Computed values

1. Al₂In₂PAs₃ (space group Cm): PET-OMat-S+D3(BJ) (machine-learned potential) volume 24.7 Å³/atom
2. Ga₅In₂N₄As₃ (space group Cm): r2SCAN+SOC density of states within about 0.4 eV of the Fermi level 0.059 states/eV per atom
3. Pt₃Pd₃GeSi₂ (space group P-6): BEEF-vdW density of states within about 0.2 eV of the Fermi level 0.204 states/eV per atom
4. Cd₂Mg₂SSe₃ (space group P3m1): DFT (LDA) formation energy -0.89 eV/atom
5. Ti₂NiH₂ (titanium nickel hydride) (space group I4/mmm): DFT-PBEsol formation energy -0.47 eV/atom
6. Ta-Mo compound TaMo₃ (space group Immm), +3% shear strain between [010] and [001]: DFT (r2SCAN) (remark: without LO-TO splitting) highest zone-center phonon frequency 265 cm-1
7. Sr2Co2GaGe (space group P4mm), on the lattice of Sr2Ir2GaGe: hybrid DFT (HSE06) spin polarisation near the Fermi level 0.30 %, largest spin moment on one atom 1.815 μB
8. Cd₃PbSe₄ (cadmium lead selenide) (space group Pm-3m): hybrid DFT (HSE06) density of states within about 0.4 eV of the Fermi level 0.103 states/eV per atom, shear modulus (Hill average) 29.13 GPa, Young's modulus (Hill average) 75.38 GPa, highest zone-centre vibration of the computed cell 138.8 cm⁻¹, Poisson's ratio (Hill average) 0.294, longitudinal speed of sound in a polycrystal 3.708 km/s